Simulation summary

Within G₀W₀@r2SCAN (with r2SCAN's spin-orbit coupling added), HfNbONS₂ (P2₁) is found to have a theoretical smallest direct gap from G0W0 with spin-orbit coupling of 2.54 eV and a theoretical direct QP gap minus fundamental QP gap (G_0W_0, SOC included) of 0.14 eV.